HSE06 gives monoclinic Ba3Sr2ZnO6 (space group C2) a volume per atom of 18.3 Å³/atom.